Simulation summary

aluminium nitride, scandium dopant on an aluminum site paired with a silicon dopant on an aluminum site (Sc_{Al}–Si_{Al}), q = -1; DFT (r2SCAN) (remark: such values missed their lab check); initial-state N 1s BE shift vs. pristine bulk (one atom, 3.4 Å from defect center) -0.15 eV; initial-state N 1s BE shift vs. pristine bulk (one atom, 3.5 Å from defect center) -0.91 eV
sinoite (disilicon dinitride oxide), phosphorus dopant on a silicon site paired with a phosphorus dopant on a silicon site (P_{Si}–P_{Si}), q = -2; DFT (r2SCAN) (remark: such values missed their lab check); initial-state N 1s BE shift vs. pristine bulk (one atom, 1.5 Å from defect center) -2.51 eV; initial-state O 1s BE shift vs. pristine bulk (one atom, 1.8 Å from defect center) -1.76 eV; initial-state N 1s BE shift vs. pristine bulk (one atom, 1.9 Å from defect center) -1.74 eV; initial-state N 1s BE shift vs. pristine bulk (one atom, 2.1 Å from defect center) -3.79 eV; initial-state Si 2p BE shift vs. pristine bulk (one atom, 2.5 Å from defect center) -1.56 eV; initial-state Si 2p BE shift vs. pristine bulk (one atom, 2.8 Å from defect center) -1.56 eV
boron nitride [F-43m], carbon dopant on a nitrogen site paired with a magnesium dopant on a boron site (C_{N}–Mg_{B}), q = 0; DFT (r2SCAN) (remark: such values missed their lab check); initial-state N 1s core-level shift (CLS) in binding energy vs. pristine bulk, mean over 3 atoms 2.4 Å from the defect centre -1.48 eV; initial-state N 1s core-level shift (CLS) in binding energy vs. pristine bulk, mean over 3 atoms 3.0 Å from the defect centre 0.66 eV